We ran r2SCAN on MgCrBr6 (R-3) (remark: doubtful: it includes the strain energy of another functional's geometry) and found that its ΔE_f is -1.16 eV/atom.
When Sn4Zn4SeSTe6 (P-1) is calculated with r2SCAN, the ΔE_f is -0.27 eV/atom.
We ran PBEsol on LiMg2AlSe4 (I-4) and found that its ΔE_f is -1.13 eV/atom.
When BaCuZn2 (R-3m) is calculated with MACE-MPA-0 (machine-learned potential), the ΔE_f is -0.16 eV/atom.
When SrCaSnGeSe4 (P1) is calculated with r2SCAN, the ΔE_f is -1.25 eV/atom.
We ran SevenNet-l3i5 (machine-learned potential) on AlCuF6 (R-3) and found that its ΔE_f is -2.43 eV/atom.
We ran MACE-MPA-0 (machine-learned potential) on CuNi2Se4 (C2/m) and found that its ΔE_f is -0.22 eV/atom.
We ran LDA on Au2SnS2Se (Cmc2_1) and found that its ΔE_f is -0.09 eV/atom.
We ran r2SCAN on Au7Ni2 (P-31m) and found that its ΔE_f is 0.10 eV/atom.
We ran r2SCAN on Fe5MnPt6 (Immm) (remark: not the ground state) and found that its ΔE_f is -0.38 eV/atom.
When Na2Nb2SeS5 (Cm) is calculated with SevenNet-0 (machine-learned potential), the ΔE_f is -0.93 eV/atom.
We ran SevenNet-l3i5 (machine-learned potential) on PtAg3Ga4 (R3) and found that its ΔE_f is -0.17 eV/atom.
When CuTa4W5 (P4/mmm) is calculated with PBEsol, the ΔE_f is 0.04 eV/atom.
When Ti2Nb6C4AsP3 (Cm) is calculated with r2SCAN, the ΔE_f is -0.97 eV/atom.
When TaIrCu4 (F-43m) is calculated with PBEsol, the ΔE_f is -0.15 eV/atom.
When La3YAl2O9 (P3m1) is calculated with HSE06, the ΔE_f is -3.05 eV/atom.
When Hf2NiSi3 (Fmmm) is calculated with r2SCAN, the ΔE_f is -0.68 eV/atom.
When MgMoS4 (P2/c) is calculated with PBEsol, the ΔE_f is -0.63 eV/atom.
When Ba3Pb4 (Immm) is calculated with MACE-MPA-0 (machine-learned potential), the ΔE_f is -0.49 eV/atom.
We ran r2SCAN on Rb2PdH6 (Fm-3m) and found that its ΔE_f is -0.29 eV/atom.
When CsNaLiSb (P2_1/m) is calculated with PET-MAD-S 1.6+D3(BJ) (machine-learned potential), the ΔE_f is -0.58 eV/atom.
We ran SevenNet-l3i5 (machine-learned potential) on TaMoCo10 (R-3) and found that its ΔE_f is -0.05 eV/atom.
When FeRhNi4 (Amm2) is calculated with PET-OMat-S (machine-learned potential), the ΔE_f is -0.04 eV/atom.
We ran PBEsol on Hf3Co4Ga (P4/mmm) and found that its ΔE_f is -0.40 eV/atom.
When Pb3SnSeTe3 (R3m) is calculated with r2SCAN, the ΔE_f is -0.48 eV/atom.
When PbSi2C2 (R3m) is calculated with TM (remark: doubtful: it includes the strain energy of another functional's geometry), the ΔE_f is 0.46 eV/atom.
When V3AlN2 (P6_3/mmc) is calculated with MS0 (remark: doubtful: it includes the strain energy of another functional's geometry), the ΔE_f is -0.85 eV/atom.
When VO (I-4m2) is calculated with HSE06 (remark: doubtful: it includes the strain energy of another functional's geometry), the ΔE_f is -2.09 eV/atom. In experiments on VO (face-centred cubic, Fm-3m), the formation enthalpy is -431.8 kJ/mol (298 K).
We ran MS-PBEl on ZrNbSi2As2 (P4mm) and found that its ΔE_f is -0.68 eV/atom.
When CoCu6Al (P4/mmm) is calculated with SOGGA (remark: doubtful: it includes the strain energy of another functional's geometry), the ΔE_f is -0.03 eV/atom.
When Pb5ZnS3Te3 (P3m1) is calculated with WC, the ΔE_f is -0.39 eV/atom.
When Ga5As2Sb3 (I-4m2) is calculated with GAM, the ΔE_f is -0.20 eV/atom.